Simulation summary

ωB97M-V//ωB97X-D3(BJ) run on gas-phase dissociative ionization e⁻ + GeH3(hmds) → GeH2(hmds)⁺ + H + 2 e⁻, hmds: bis(trimethylsilyl)amido (remark: not checked against measurements) finished: thermodynamic threshold energy at 0 K = 9.67 eV
PBE0-D3(BJ)//ωB97X-D3(BJ) run on the gas-phase dissociative electron attachment e⁻ + Ge(OH)(iPr-amd) → Ge(iPr-amd)⁻ (rearranged) + OH, iPr-amd: N,N'-diisopropylacetamidinato (remark: not checked against measurements) finished: thermodynamic threshold energy at 0 K = 3.80 eV
B2GP-PLYP-D3(BJ)//ωB97X-D3(BJ) run on the gas-phase dissociative electron attachment e⁻ + Y(NEtMe)2(OH) → Y(NEtMe)(OH)⁻ + NEtMe (remark: not checked against measurements) finished: thermodynamic threshold energy at 0 K = 2.84 eV
r2SCAN-D4//ωB97X-D3(BJ) run on the gas-phase dissociative electron attachment e⁻ + AsMe2(tBu) → AsMe2 + tBu⁻ (remark: not checked against measurements) finished: thermodynamic threshold energy at 0 K = 2.36 eV
B2GP-PLYP-D3(BJ)//ωB97X-D3(BJ) run on the gas-phase ion-pair formation e⁻ + Mo(CO)5(py) → Mo(CO)5⁻ + pyridine⁺ + e⁻, py: pyridine (remark: not checked against measurements) finished: thermodynamic threshold energy at 0 K = 8.77 eV
B2GP-PLYP-D3(BJ)//ωB97X-D3(BJ) run on gas-phase dissociative ionization e⁻ + MgCpCl → MgCp⁺ + Cl + 2 e⁻ (remark: not checked against measurements) finished: thermodynamic threshold energy at 0 K = 11.42 eV
PBE0-D3(BJ)//ωB97X-D3(BJ) run on gas-phase dissociative electron attachment e⁻ + SiCl3(iPr-amd) → SiCl2(iPr-amd) + Cl⁻, iPr-amd: N,N'-diisopropylacetamidinato (remark: not checked against measurements) finished: thermodynamic threshold energy at 0 K = 0.89 eV
CCSD(T)//ωB97X-D3(BJ) run on the gas-phase dissociative ionization e⁻ + SnEt2Cl2 → SnEtCl2⁺ + C2H5 + 2 e⁻ (remark: not checked against measurements) finished: thermodynamic threshold energy at 0 K = 10.45 eV
B2GP-PLYP-D3(BJ)//ωB97X-D3(BJ) run on the gas-phase ion-pair formation e⁻ + ScH(tBu)2 → ScH(tBu)⁺ + tBu⁻ + e⁻ (remark: not checked against measurements) finished: thermodynamic threshold energy at 0 K = 8.37 eV
B2GP-PLYP-D3(BJ)//ωB97X-D3(BJ) run on gas-phase dissociative ionization e⁻ + Si(OMe)3(dmae) → Si(OMe)2(dmae)⁺ + OCH3 + 2 e⁻, dmae: 2-dimethylaminoethoxo (remark: not checked against measurements) finished: thermodynamic threshold energy at 0 K = 8.91 eV
r2SCAN-D4//ωB97X-D3(BJ) run on gas-phase dissociative electron attachment e⁻ + BPhCl2 → BPhCl⁻ + Cl (remark: not checked against measurements; a ground state's spin is unsure) finished: thermodynamic threshold energy at 0 K = 4.48 eV
PBE0-D3(BJ)//ωB97X-D3(BJ) run on the gas-phase dissociative ionization e⁻ + TeH(NHtBu) → TeH + NHtBu⁺ (rearranged) + 2 e⁻ (remark: not checked against measurements) finished: thermodynamic threshold energy at 0 K = 6.84 eV
CCSD(T)//ωB97X-D3(BJ) run on gas-phase DEA pathway from TiCl₃(OAc) to the fragment anion OAc⁻ and its neutral counterpart TiCl₃ (remark: not checked against measurements; some of this molecule's thresholds have a large triples correction) finished: thermodynamic threshold energy at 0 K = 1.08 eV
B2GP-PLYP-D3(BJ)//ωB97X-D3(BJ) run on gas-phase dissociative ionization e⁻ + W(CO)5(SMe2) → W(CO)5 + Me2S⁺ + 2 e⁻ (remark: not checked against measurements) finished: thermodynamic threshold energy at 0 K = 10.35 eV
r2SCAN-D4//ωB97X-D3(BJ) run on gas-phase dissociative electron attachment e⁻ + Hf(OMe)4(SMe2) → Hf(OMe)3(SMe2)⁻ (as loosely held pieces) + OCH3 (remark: not checked against measurements) finished: thermodynamic threshold energy at 0 K = 4.76 eV
ωB97M-V//ωB97X-D3(BJ) run on gas-phase ion-pair formation e⁻ + LaH(tBu)2 → LaH(tBu)⁺ (rearranged) + tBu⁻ + e⁻ (remark: not checked against measurements) finished: thermodynamic threshold energy at 0 K = 7.39 eV
ωB97M-V//ωB97X-D3(BJ) run on Cr(CO)₅⁺ + N₂ + 2e⁻ channel in electron ionization of gas-phase Cr(CO)₅(N₂) (remark: far from the other functionals; a ground state's spin is unsure) finished: thermodynamic threshold energy at 0 K = 8.25 eV
B2GP-PLYP-D3(BJ)//ωB97X-D3(BJ) run on gas-phase dissociative electron attachment e⁻ + SbMe2(NEtMe) → SbMe2 + NEtMe⁻ (remark: not checked against measurements) finished: thermodynamic threshold energy at 0 K = 1.66 eV
ωB97M-V//ωB97X-D3(BJ) run on gas-phase dissociative electron attachment e⁻ + CrO2(OH)(OtBu) → CrO(OH)(OtBu)⁻ + O (remark: not checked against measurements; the double hybrid and the other functionals disagree) finished: thermodynamic threshold energy at 0 K = 2.13 eV
PBE0-D3(BJ)//ωB97X-D3(BJ) run on electron-impact ion-pair formation from gas-phase Cr(C₂H₄)(CO)₅ producing Cr(C₂H₄)(CO)₄⁻ and CO⁺ (remark: not checked against measurements) finished: thermodynamic threshold energy at 0 K = 13.81 eV
B2GP-PLYP-D3(BJ)//ωB97X-D3(BJ) run on the gas-phase ion-pair formation e⁻ + Sb(NMe2) → Sb⁻ + NMe2⁺ (rearranged) + e⁻ (remark: not checked against measurements; a ground state's spin is unsure) finished: thermodynamic threshold energy at 0 K = 6.67 eV
ωB97M-V//ωB97X-D3(BJ) run on gas-phase dissociative ionization e⁻ + Cr(CO)4(PMe3) → Cr(CO)4 + PMe3⁺ + 2 e⁻ (remark: not checked against measurements) finished: thermodynamic threshold energy at 0 K = 9.60 eV
ωB97M-V//ωB97X-D3(BJ) run on gas-phase dissociative electron attachment e⁻ + LaPhCl2 → LaCl2 + Ph⁻ (remark: not checked against measurements) finished: thermodynamic threshold energy at 0 K = 2.36 eV
B2GP-PLYP-D3(BJ)//ωB97X-D3(BJ) run on gas-phase dissociative ionization e⁻ + PtCpMe3 → PtCpMe2 + CH3⁺ + 2 e⁻ (remark: not checked against measurements) finished: thermodynamic threshold energy at 0 K = 12.08 eV